Computed values

When the AlO + F channel of gas-phase AlOF dissociation is calculated with CCSD(T)//ωB97X-D3(BJ) (remark: not checked against measurements), the dissociation energy at 0 K is 5.99 eV. We ran r2SCAN on an O vacancy holding one H (charge 0; as H on metal; the missing O was bonded to 1 Ga and 3 Zn; nearest metals Zn at 1.6 Å, Zn at 1.7 Å, Zn at 1.8 Å, Zn at 3.5 Å and Zn at 3.5 Å) in amorphous In-Ga-Zn oxide (In:Ga:Zn = 1:3:6) (remark: not checked against measurements; a learned potential made the glass; this form is never the stable one in HSE06) and found that its In, Ga and H hyperfine-induced ESR width (SD of the full spectrum about its centre) is 5.8 mT, its standard deviation of the full EPR spectrum due to In, Ga and H hyperfine splittings excluding the largest-contributing nucleus is 2.6 mT and its fractional spin participation ratio in a supercell of approximately 150 atoms is 0.047. We ran LAK on r2SCAN geometries on an H atom (of a hydroxyl; nearest O at 0.967 and 2.29 Å; its O has In at 2.12 Å (which has 5 O), Zn at 2.19 Å (5 O), In at 2.32 Å (5 O)) at interstitial H (charge -1; as a hydroxyl; nearest metals Zn at 2.4 Å, In at 2.7 Å, Zn at 2.8 Å, In at 2.9 Å and In at 2.9 Å) in low-density a-InGaZnO4 (ρ = 5.24 g/cm³) (remark: such values missed their lab check, which had only other elements; a learned potential made the glass; it may ionize in a larger cell; metals trap two of the electrons, and in HSE06 such forms are almost never as stable as charge +1) and found that its nuclear quadrupole coupling constant C_Q of ²H is 0.294 MHz and its asymmetry parameter η of the electric field gradient tensor is 0.03. We ran r2SCAN+rVV10//rev-vdW-DF2 on a (101) slab of WSi2 in I4/mmm, No. 139 (outer planes as cut: W/Si/Si/W at depths of 0.0/1.0/2.0/3.0 Å, axes: 3.2 × 3.2 × 7.9 Å) (remark: not checked against measurements) and found that its surface energy per unit area (at mid-range chemical potentials) is 4.5 J/m2. We ran HSE06 on an Ir interstitial defect in 4H-SiC in P63mc, No. 186 (net spin 1 μB at charge +2 and 0 μB at charge +1, in a metastable form at charge +1) (remark: one charge is never the lowest (negative U)) and found that its (2+/+) CTL above the VBM is 1.59 eV and its (2+/+) CTL below the CBM is 1.55 eV. When Be on Al's site in ScAl7N8 in Cm (an ordered alloy, on the 2a site with 4 N neighbours at a mean 1.91 Å) is calculated with DD-RSH-CAM (remark: this method missed its lab check), the (0/-) CTL above the VBM is 2.06 eV and the (0/-) CTL below the CBM is 3.95 eV. When an In atom (bonded to 5 O at 2.10 to 2.20 Å) in amorphous In-Ga-Zn oxide (In:Ga:Zn = 3:1:2) (defect-free, quenched sample 4) is calculated with r2SCAN with semicore states (remark: such values missed their lab check, which had only other elements; a learned potential made the glass; the sign means little, as η is near 1), the QCC C_Q for In-115 is -173 MHz. We ran scalar-relativistic r2SCAN on an isolated pair of neutral Cu and Pb atoms (lowest electronic state found, spin-unrestricted) and found that its N↑ − N↓ at 0.4 Å separation is 3, its N↑ − N↓ at 0.45 Å separation is 1, its N↑ − N↓ at 0.5 Å separation is 1, its N↑ − N↓ at 0.6 Å separation is 1, its N↑ − N↓ at 0.7 Å separation is 1 and its N↑ − N↓ at 0.8 Å separation is 1. When protonation of adsorbed acac by HCOOH* to form Hacac* and HCOO* on Ir(211) (Hacac: acetylacetone (enol), acac: acetylacetonate) is calculated with harmonic transition-state theory on RPBE//rev-vdW-DF2 (remark: the saddle is mainly another motion than the bond's breaking), the log₁₀(k1/s⁻¹), forward step, per site with θ = 1 for each adsorbed reactant, T = 200 °C is 7.4, the log₁₀(k1/s⁻¹), forward step, per site with θ = 1 for each adsorbed reactant, T = 300 °C is 8.2, the log₁₀(k1/s⁻¹), forward step, per site with θ = 1 for each adsorbed reactant, T = 400 °C is 8.7 and the log10 of the reverse rate coefficient in s⁻¹ per surface site at 300 °C, for unit coverages of the reacting species is 5.4. When an ordered monolayer of the thiol C8H18S (R-SH → RS* + ½ H2, R = octyl) on bare Au(111) (5.49 molecules per nm², 2 per cell) is calculated with BEEF-vdW on rev-vdW-DF2 geometries (remark: not checked against measurements; without the herringbone reconstruction), the substrate work function before coating is 5.37 eV. We ran LDA on r2SCAN+rVV10 geometries on an MFM capacitor at V = 0 (film: Pca21 ZrO2 (001), both electrodes: RuO2 (100) with O termination) (8 cation planes thick, rutile RuO2 strained to fit the film, abrupt single-domain model, polarization counted from cubic fluorite, polarity named as it started) (remark: not checked against measurements; the film's middle turned into the tetragonal phase; an electrode reconstructed; sensitive to spin) and found that its normal component of the electric field within the film (negative if directed against the polarisation) is 0.4 MV/cm. When an ordered monolayer of the thiol C10H5F17S (R-SH → RS* + ½ H2, R = 1H,1H,2H,2H-perfluorodecyl) on bare W(110) (2.36 molecules per nm², 1 per cell) is calculated with r2SCAN+rVV10 on rev-vdW-DF2 geometries (remark: this kind of calculation missed its lab check; such changes were mostly too negative), the work function change upon coating is -0.36 eV. We ran r2SCAN+rVV10 on the etch step (*O)3SiF + HF(g) + HF(g) → (*O)2SiF2 + *OH + HF(g) (HF breaking the Si-O back bond, with a second HF as the proton's relay) on amorphous SiO2 with 4.1 OH per nm² (at a site where one Si atom starts bonded to F at 1.56, O at 1.61, O at 1.62, O at 1.63 Å, 1.45 nm² cell) (remark: one patch of a glass that a learned potential made; one site of one small amorphous model; the surface is metastable, as it has a lower form) and found that its silicon-fluorine distance in the transition-state geometry, for the bond that forms is 1.87 angstrom, its fluorine-hydrogen distance in the transition-state geometry, for the bond that forms is 1.17 angstrom, its oxygen-hydrogen distance in the transition-state geometry, for the bond that forms is 1.22 angstrom, its F-H interatomic distance at the saddle point, shorter of two bonds the reaction breaks is 1.12 angstrom, its F–H distance at the saddle point, longer of two bonds broken by the reaction is 1.14 angstrom and its interatomic Si-O distance in the activated complex (bond cleaved by the reaction) is 1.76 angstrom. When gaseous GeCl3(NHMe)⁻ (doublet, anion of: trichloro(methylamino)germane) is calculated with ωB97X-D3(BJ), the net Hirshfeld charge on the Ge atom is 0.26 e, the lowest Cl Hirshfeld atomic charge is -0.37 e, the highest Hirshfeld charge on any Cl atom is -0.29 e, the Hirshfeld charge on the methylamido ligand is -0.25 e, the integrated spin density on the Ge atom (Hirshfeld partitioning) is 0.47 and the lowest Hirshfeld spin population (Nα − Nβ) on one Cl atom is 0.09. When one H2 molecule in porous organosilicate glass (SiCOH) with a CH3:Si ratio of 2:3 (Si27C18O45H54 model) is calculated with rev-vdW-DF2 on r2SCAN+rVV10 geometries (remark: not checked against measurements; the glass is a bond-switching model; in some cells a lower path may be missing, or the gas only turns or shifts at the saddle, or the top is approximate, as no saddle converged, or one of the path's saddles is unconfirmed, so the barrier may be too low), the median activation energy of permeability for 5 model cells (peak of the lowest-barrier path across the glass, gas-phase reference) is -0.06 eV and the median migration energy Em of 5 model cells (deepest site to the peak of the lowest-barrier path across the glass) is 0.04 eV. We ran ωB97M-V//ωB97X-D3(BJ) on gaseous MoBr(CO)4 (name: bromotetracarbonylmolybdenum) (remark: not checked against measurements) and found that its vertical ionization potential is 8.32 eV, its EA_v is 2.98 eV, its adiabatic electron affinity Eea is 3.30 eV and its vertical detachment energy (VDE) of the anion is 3.71 eV. When the reaction N-H* + HfCl4 → N-HfCl3* + HCl at a full inhibitor layer of methanesulfonic acid (bound by MeSO3H + NH2* → CH3SO3* + NH3; 3.4 per nm²) on amorphous Si3N4 with surface densities of 4.3 NH2 and 4.3 NH per nm² (1.16 nm² cell, gas at 10 Pa) is calculated with transition-state theory on optB88-vdW//r2SCAN+rVV10 (remark: not checked against measurements; its edge-sharing tetrahedra may be unusually reactive; one patch of a glass that a learned potential made; the slab has a lower form; with estimated vibrations), the log10[k(250 °C)/s⁻¹] for the adsorbed precursor state reacting is -9.6. When the reaction acac* + HI* → Hacac* + I* on Mo(110) (Hacac: acetylacetone (enol), acac: acetylacetonate) is calculated with rev-vdW-DF2 (remark: not checked against measurements), the ΔE of reaction with adsorbates at infinite separation is -1.21 eV. We ran r2SCAN+rVV10 on rev-vdW-DF2 geometries on an ordered monolayer of the silanetriol C18H40O3Si (O-H* + R-Si(OH)3 → O-Si(OH)2R* + H2O, R = octadecyl) on α-Al2O3(0001) (hydroxylated, 15.3 μ-OH/nm²) (3.41 molecules per nm², 2 per cell) (remark: not checked against measurements; the silanes aren't cross-linked) and found that its per-molecule reaction energy ΔEr (from the uncoated surface and gaseous reactant, ΔEr < 0 favorable) is -1.83 eV. We ran PBE0-D3(BJ)//ωB97X-D3(BJ) on the gas-phase dissociative ionization e⁻ + InH2(OMe) → InH(OMe) + H⁺ + 2 e⁻ (remark: not checked against measurements) and found that its reaction threshold energy from thermochemistry at 0 K is 16.45 eV. We ran r2SCAN on a Zn atom (bonded to 4 O; 3.77 Å from the defect) at interstitial H (charge +1; as a hydroxyl; nearest metals Zn at 2.4 Å, Zn at 2.6 Å, Zn at 2.9 Å, In at 2.9 Å and In at 3.4 Å) in amorphous phase of In-Ga-Zn-O with 1:1:2 cation stoichiometry (remark: not checked against measurements; a learned potential made the glass; without the cell's charged background, about 0.2 eV higher per unit of positive charge; with the core hole its sign may differ) and found that its Zn 1s XPS binding energy shift (initial-state approximation) referenced to the mean of all Zn sites in the defect-free film is -0.32 eV and its Zn 1s binding energy shift in the initial-state approximation, relative to the same atom without the defect is 0.08 eV. When the γ-line for a rigid shift of 1/2[1-10] on the (111) plane of CoSi2 in Fm-3m, No. 225 (between atomic planes 1.49 Å apart, under 2% compressive biaxial strain in the plane) is calculated with LDA on r2SCAN geometries (remark: not checked against measurements), the unstable SFE with out-of-plane relaxation only is 2309 mJ/m². When the H-elimination step cyclo[CH(SiH2)CHCHCHCH]* → cyclo[CH(SiH)CHCHCHCH]* + H* on a CoSi(100) slab with Co/Si termination is calculated with r2SCAN+rVV10//rev-vdW-DF2 (remark: not checked against measurements; the slab's lower magnetic state isn't used), the ΔE of reaction with adsorbates at infinite separation is 0.36 eV. When MgNiGe in Pnma, No. 62 is calculated with LAK (remark: not checked against measurements), the ballistic conductance per unit area across the (001) plane is 0.486 ×10¹⁵ S/m², the ballistic conductance per unit area across the (100) plane is 0.407 ×10¹⁵ S/m², the ballistic conductance per unit area across the (010) plane is 0.641 ×10¹⁵ S/m², the ballistic conductance per unit area across the (110) plane is 0.587 ×10¹⁵ S/m², the ballistic conductance per unit area across the (101) plane is 0.467 ×10¹⁵ S/m² and the ballistic conductance per unit area across the (011) plane is 0.625 ×10¹⁵ S/m². When a Ge interstitial defect in TaC in Fm-3m, No. 225 is calculated with RPBE on r2SCAN geometries (remark: not checked against measurements; it pushes an atom of C off its site), the E_sol(Ge) vs. bulk Ge is 8.91 eV. We ran optB88-vdW on rev-vdW-DF2 geometries on an ordered monolayer of the phosphonic acid C4H11O3P (R-PO(OH)2 → RPO3* + H2, R = butyl) on clean Cu(111) (3.64 molecules per nm², 1 per cell) (remark: this kind of calculation missed its lab check; such changes were mostly too negative; noisy by about 0.05 eV) and found that its work function change upon coating is -0.67 eV. When a Ta atom occupying a Bi lattice site in BiSbTe3 in P2/m, No. 10 (an ordered alloy) is calculated with r2SCAN+rVV10, the d_min(Ta–Te), q = +2 is 2.79 angstrom, the Ta displacement from the ideal lattice site, charge state +2 is 0.20 angstrom, the d_min(Ta–Te), q = +1 is 2.78 angstrom, the Ta displacement from the ideal lattice site, charge state +1 is 0.19 angstrom, the d_min(Ta–Te), q = 0 is 2.79 angstrom and the Ta displacement from the ideal lattice site, charge state 0 is 0.16 angstrom. We ran r2SCAN+rVV10 on anatase TiO2 with 1 Ta for Ti and 1 N for O in 8 formula units (lowest arrangement found, stress-free, space group Cm, the ideal anatase cell's axes a ≤ b) (remark: this method missed its lab check) and found that its soft-mode frequency ωs in the a direction is 249 cm⁻¹, its polar soft-mode frequency ωSM along b is 238 cm⁻¹, its soft-mode frequency along the c axis is 325 cm⁻¹, its fractional soft-mode contribution to ε_ion along a is 0.59, its Δε_soft/ε_ion along b is 0.53 and its soft-mode dielectric strength normalised to the sum over all polar phonons (E ∥ c) is 0.45. We ran LAK on Ta2Be in I4/mcm, No. 140 (r2SCAN structure) and found that its resistivity–mean free path product for transport along a, constant-λ approximation is 15.1 ×10⁻¹⁶ Ω m², its (ρ₀λ)_c, constant mean free path is 10.3 ×10⁻¹⁶ Ω m² and its ρ·λ (constant-MFP model, with ρ taken as 3/Tr σ) is 13.1 ×10⁻¹⁶ Ω m². We ran r2SCAN+rVV10 on r2SCAN geometries on the recoil ejection of Br from the surface of initially bare monoclinic HfO2(-111), then modified (O replaced by 2 Br: 3.1 per nm²) (kick along the outward normal to the Br atom, which has 1 Br-Hf bond to the surface and is outermost, 1.31 nm² cell at 0 K) (remark: not checked against measurements) and found that its unrelaxed removal energy of neutral Br (all atoms fixed) is 5.09 eV. We ran PBE0-D3(BJ)/SMD//B3LYP-D4 on H3O⁺-mediated Sn–O bond hydrolysis in Sn(OH)3–OSn(OH)3 (SnO2 cluster model) in aqueous solution (4 further explicit waters, etchant at 1 mol/L, hydrolysis) (remark: this method missed its lab check; the metal has fewer neighbors than in many solids, so may react far more easily than its film; the metal may hold too few waters; ωB97M-V's barriers on metals are below measured ones; forms with a further bridge, which can be much lower, were left out) and found that its Δ‡G at 25 °C (greatest increase from the reactants or any preceding local minimum) is 40.7 kJ mol⁻¹ and its per-bond log10 TST rate (rate in s⁻¹) for 1 M etchant at T = 25 °C is 5.7. We ran HISS on an O vacancy holding two H in amorphous In-Ga-Zn oxide (In:Ga:Zn = 2:3:1) (Fermi level at the conduction band minimum, against ½O2 and ½H2) (remark: a learned potential made the glass; not checked against measurements) and found that its standard deviation of the defect formation energy across sites (q = +2) is 0.56 eV and its standard deviation of the defect formation energy across sites (q = 0) is 0.45 eV.